Formula, Symmetry, System, experiment, Method, Remark, Result
ordered Mo0.25W0.75, Immm, +2% biaxial strain in the (010) plane, -, SCAN+rVV10, -, "density of states within about 0.2 eV of the Fermi level 0.451 states/eV per atom; mean Fermi velocity 7.672 10⁵ m/s; energy relative to the unstrained cell 18.03 meV/atom; mean in-plane stress, positive in tension 9.783 GPa"
Sc3Ni2Zn, P4/mmm, +2.4% biaxial strain in the (100) plane, -, WC, -, density of states within about 0.2 eV of the Fermi level 0.730 states/eV per atom
Ca2Co3Au, R-3m, "+2% biaxial strain in the (10-10) plane, other dimensions held", -, LDA, -, density of states within about 0.2 eV of the Fermi level 0.899 states/eV per atom; spin polarisation near the Fermi level -63.55 %; largest spin moment on one atom 1.406 μB
HfNi2Ga, Fm-3m, on the lattice of TiNi2Ga, -, MS-B86bl, -, density of states within about 0.2 eV of the Fermi level 0.654 states/eV per atom; mean Fermi velocity 3.649 10⁵ m/s; largest spin moment on one atom 0.000 μB
hafnium indium carbide MAX phase, -, at 16 GPa, -, WC, -, density of states within about 0.2 eV of the Fermi level 0.245 states/eV per atom
VAu, P4/nmm, at 16 GPa, -, r2SCAN+SOC, -, "density of states within about 0.2 eV of the Fermi level 0.585 states/eV per atom; largest spin moment on one atom 0.749 μB; largest orbital moment on one atom, in size 0.006 μB"
fluorite-type nickel disilicide, -, -, -, GW (G0W0@PBEsol), -, density of states within about 0.2 eV of the Fermi level 0.290 states/eV per atom; mean Fermi velocity 5.047 10⁵ m/s
In3AlN3Sb, P3m1, on the lattice of In3AlN3As, -, PBEsol, -, density of states within about 0.2 eV of the Fermi level 0.103 states/eV per atom
CoWF6, R-3, -, -, PBEsol+SOC, -, "density of states within about 0.2 eV of the Fermi level 0.701 states/eV per atom; largest spin moment on one atom 2.395 μB; largest orbital moment on one atom, in size 0.441 μB"
Ba2SrNa, Cmmm, on the lattice of Ba2SrCa, -, OFR2, -, density of states within about 0.2 eV of the Fermi level 1.308 states/eV per atom
MgTiGa2, P4/mmm, -0.8% uniaxial strain along [001], -, LDA, -, "density of states within about 0.2 eV of the Fermi level 0.383 states/eV per atom; mean Fermi velocity 5.225 10⁵ m/s; energy relative to the unstrained cell 0.492 meV/atom; uniaxial stress, positive in tension -1.275 GPa"
Zr3RhGa5, P-62m, -, -, HSE06, -, density of states within about 0.2 eV of the Fermi level 0.288 states/eV per atom
Cu2Sb-type manganese aluminum germanide, P4/nmm, -1% biaxial strain in the (110) plane, "unstrained MnAlGe (Cu2Sb type, P4/nmm): ordered moment = 1.7 μB (for Mn, M(I) site)", LDA, -, "density of states within about 0.2 eV of the Fermi level 0.643 states/eV per atom; spin polarisation near the Fermi level -41.74 %; largest spin moment on one atom 1.930 μB; energy relative to the unstrained cell 2.693 meV/atom; mean in-plane stress, positive in tension -2.839 GPa"
HfRuRhGa, F-43m, "+4.5% biaxial strain in the (001) plane, other dimensions held", -, rev-vdW-DF2, -, "density of states within about 0.2 eV of the Fermi level 0.162 states/eV per atom; mean Fermi velocity 3.896 10⁵ m/s; energy relative to the unstrained cell 80.87 meV/atom; mean in-plane stress, positive in tension 17.20 GPa"
WCu2Ag, P4/mmm, on the lattice of WPd2Ag, -, PBEsol, -, "density of states within about 0.2 eV of the Fermi level 0.587 states/eV per atom; mean Fermi velocity 4.528 10⁵ m/s; Drude plasma energy (mean over directions) 5.477 eV; Drude plasma energy (in the basal plane) 6.098 eV; Drude plasma energy (along c) 3.954 eV; resistivity times mean free path, ρλ (mean over directions) 10.70 10⁻¹⁶ Ω m²"
IrPtCu2, P4mm, on the lattice of IrNiCu2, -, r2SCAN, -, "density of states within about 0.2 eV of the Fermi level 0.793 states/eV per atom; mean Fermi velocity 3.927 10⁵ m/s; Drude plasma energy (mean over directions) 6.316 eV; Drude plasma energy (in the basal plane) 6.844 eV; Drude plasma energy (along c) 5.100 eV; resistivity times mean free path, ρλ (mean over directions) 7.232 10⁻¹⁶ Ω m²"
Hf3PdAg2, P4/mmm, -, -, TM, -, density of states within about 0.2 eV of the Fermi level 1.156 states/eV per atom
ordered Sn0.5Ge1.5C, Cm, at 2 GPa, -, r2SCAN, -, density of states within about 0.2 eV of the Fermi level 0.262 states/eV per atom
SrPd2SiP, I4mm, -, -, r2SCAN, -, density of states within about 0.2 eV of the Fermi level 0.413 states/eV per atom
ScRhPtPd, Pmmm, -, -, r2SCAN+SOC, -, density of states within about 0.2 eV of the Fermi level 0.969 states/eV per atom; mean Fermi velocity 3.610 10⁵ m/s
V3Mo2Rh, P4/mmm, on the lattice of Ta3Mo2Rh, -, rev-vdW-DF2, -, density of states within about 0.2 eV of the Fermi level 0.979 states/eV per atom
CaAgAl6, P4/mmm, -, -, PBEsol+D3(BJ), -, density of states within about 0.2 eV of the Fermi level 0.225 states/eV per atom
Mo2AlNi, Cmmm, -, -, HSE06, doubtful, density of states within about 0.2 eV of the Fermi level 0.332 states/eV per atom
Sc2CuSi2, P4/mbm, -, -, PBEsol, -, density of states within about 0.2 eV of the Fermi level 0.563 states/eV per atom; shear modulus (Hill average) 73.01 GPa; Young's modulus (Hill average) 180.2 GPa; elastic constant C11 171.5 GPa; elastic constant C12 68.53 GPa; elastic constant C13 86.17 GPa
PtAuAgZn, P4mm, -, -, vdW-DF3-opt2, -, density of states within about 0.2 eV of the Fermi level 0.268 states/eV per atom; mean Fermi velocity 10.14 10⁵ m/s
ordered ZrNiGe0.5Si0.5, P4mm, on the lattice of Nb2Ni2GeSi, -, r2SCAN, -, "density of states within about 0.2 eV of the Fermi level 0.558 states/eV per atom; Drude plasma energy (mean over directions) 3.035 eV; Drude plasma energy (in the basal plane) 2.996 eV; Drude plasma energy (along c) 3.111 eV; resistivity times mean free path, ρλ (mean over directions) 18.36 10⁻¹⁶ Ω m²; resistivity times mean free path, ρλ (in the basal plane) 18.60 10⁻¹⁶ Ω m²"
YPd3Al2, P6/mmm, -, -, LDA, -, density of states within about 0.2 eV of the Fermi level 0.442 states/eV per atom
HfTaZrSi6, P2, on the lattice of HfTaVSi6, -, HSE06, -, density of states within about 0.2 eV of the Fermi level 0.200 states/eV per atom
CoMoN2, P63mc, -, -, PBEsol, -, density of states within about 0.2 eV of the Fermi level 0.623 states/eV per atom; spin polarisation near the Fermi level -40.67 %; shear modulus (Hill average) 121.5 GPa; Young's modulus (Hill average) 321.1 GPa; elastic constant C11 489.1 GPa; elastic constant C12 180.3 GPa
Mn4Co3Ni, P4/mmm, -, -, AM05, -, density of states within about 0.2 eV of the Fermi level 0.871 states/eV per atom; spin polarisation near the Fermi level 65.63 %; largest spin moment on one atom 3.202 μB
Mo3Cu, P2/m, -, -, HSE06, -, density of states within about 0.2 eV of the Fermi level 0.534 states/eV per atom; mean Fermi velocity 4.831 10⁵ m/s; shear modulus (Hill average) 84.47 GPa; Young's modulus (Hill average) 227.2 GPa; Poisson's ratio (Hill average) 0.345; longitudinal speed of sound in a polycrystal 5.990 km/s
Ga5PBi3Sb, Imm2, -, -, PBEsol, -, density of states within about 0.2 eV of the Fermi level 0.102 states/eV per atom; shear modulus (Hill average) 23.67 GPa; Young's modulus (Hill average) 61.18 GPa; Poisson's ratio (Hill average) 0.292; longitudinal speed of sound in a polycrystal 3.501 km/s; transverse speed of sound in a polycrystal 1.897 km/s